Computed values

Na2LiVBr6 (R3) by r2SCAN+U+rVV10 → vanadium site moment 1.86 Bohr magnetons
KCrSe2 (R-3m, no. 166) by r2SCAN → chromium site moment 3.01 Bohr magnetons, selenium site moment -0.11 Bohr magnetons
KLiMnBr6 (P312, no. 149) by r2SCAN+U+rVV10 → manganese site moment 3.57 Bohr magnetons, bromine site moment -0.09 Bohr magnetons
CoNi5Pd2 (Immm, no. 71) by r2SCAN → cobalt site moment 2.07 Bohr magnetons, palladium site moment 0.19 Bohr magnetons
Ba2CoReO6 (Fm-3m) by r2SCAN+U → cobalt site moment 2.60 Bohr magnetons, rhenium site moment -0.40 Bohr magnetons
Yb2Pt(BO3)2 (P-1) by r2SCAN → ytterbium site moment 0.77 Bohr magnetons, platinum site moment 0.21 Bohr magnetons
Ba3Sr2Mg3 (Immm, no. 71) by r2SCAN → strontium site moment 0.05 Bohr magnetons
LiUAsO (P4/nmm, no. 129) by r2SCAN → uranium site moment 1.73 Bohr magnetons, arsenic site moment -0.07 Bohr magnetons, oxygen site moment -0.07 Bohr magnetons
Mg3PuZr2N6 (C2/m, no. 12) by r2SCAN → plutonium site moment 3.57 Bohr magnetons
MnNi4Zn (C2/m, no. 12) by r2SCAN → manganese site moment 3.55 Bohr magnetons, zinc site moment -0.03 Bohr magnetons
Sc5HfGa3 (P6_3/mcm, no. 193) by r2SCAN → hafnium site moment 0.50 Bohr magnetons, gallium site moment -0.05 Bohr magnetons
BaCrF6 (C2/m, no. 12) by r2SCAN+U → chromium site moment 1.62 Bohr magnetons